Calculated properties

compound  space group  case  method  energy of formation [eV per atom]  experimental value
alpha-Cu(IO3)2  -  -  r2SCAN+U+rVV10  -0.49  Cu(IO3)2 (phase not stated): formation enthalpy -388 kJ/mol (298.15 K)
Sr3Pt  P6322  -  DFT (r2SCAN)  -0.57  -
Co17Ni12  I-43m, #217  -  DFT (r2SCAN)  0.08  -
Zn16Se15Cl  Cm  -  r2SCANh  -0.84  -
Hf2B3  Cmcm, #63  -  DFT (LDA)  -0.96  -
Mg3WN4  Pmn21  -  hybrid DFT (HSE06)  -0.91  -
CuCdAlTe3  Cm  -  DFT (r2SCAN)  -0.46  -
Ba3Pt2Sb3  Cmcm, #63  -  DFT (r2SCAN)  -1.10  -
Tm6WO12  R-3, #148  -  r2SCAN+rVV10  -3.79  -
Ti5CO2N2  R-3m, #166  -  DFT (r2SCAN)  -2.01  -
Zr30Nb6C35Cl  Cm  no spin  DFT (r2SCAN)  -0.96  -
Y16Bi15CuO48  P1, #1  -  DFT (r2SCAN)  -2.50  -
ZnAl2GeN4  Pmn21  -  DFT (r2SCAN)  -0.98  -
K2NiF4-type Ba2ZrS4  -  -  r2SCAN+rVV10  -2.25  -
BaV2O6  C222, #21  -  r2SCAN+rVV10  -2.88  formation enthalpy -2282 kJ/mol (298 K)
orthorhombic Cu2CdGeS4  -  -  DFT (r2SCAN)  -0.52  -